MgH4C4O6 (C2/c) was studied in r²SCAN, where its E_hull equals 137 meV/atom, its cohesive energy of the solid equals 5.06 eV/atom and its ρ equals 2.01 g/cm³. Ra2BrCl3 (P-4m2) was studied in r2SCAN+rVV10, where its theoretical lowest direct bandgap including spin-orbit interaction equals 5.22 eV.